crystal; symmetry; case; method; remark; conduction-band effective mass [mₑ]
MgIn2SiN4; I-42m; -; LAK; -; 0.23
scheelite-type CaMoO4; I4_1/a; -; WC; -; 2.77
In7Te10; R32; at 4.5 gigapascals; DFT-r2SCAN; -; 0.37
C2H8FN4O4P; Cc; uniaxial [001] strain of -0.5%; r2SCAN+rVV10; doubtful; 3.32
In3AlGaP2As3; Pm; uniaxial ε_[001] = -2.4%, ε_⊥ = 0; DFT-r2SCAN; -; 0.10
PbGeSi4N8; I-4; +4.5% shear deformation between [100] and [001]; DFT-HSE06; -; 0.43
InGaAl4Se6; Cm; +2.25% shear deformation between [010] and [001]; r2SCAN+rVV10; doubtful; 0.56
ordered Mg0.25Zn0.75Te; P-43m; -; DFT-r2SCAN; -; 0.13